First-principles data

Compound	Space group	Case	Functional	Result
NbTiC<sub>2</sub>	#187	-	PET-OMat-S (machine-learned potential)	C<sub>11</sub> 364.9 GPa; C<sub>12</sub> 126.4 GPa; C<sub>13</sub> 146.9 GPa; C<sub>33</sub> 508.7 GPa; C<sub>44</sub> -12.12 GPa
Nb<sub>2</sub>Ta<sub>2</sub>TiN<sub>5</sub>	#12	ε<sub>biax</sub> = +1% in the (001) plane, all other strains zero	SevenNet-l3i5 (machine-learned potential)	ΔE vs. the undeformed cell 4.475 meV/atom; ⟨σ<sub>∥</sub>⟩ (tension positive) 6.587 GPa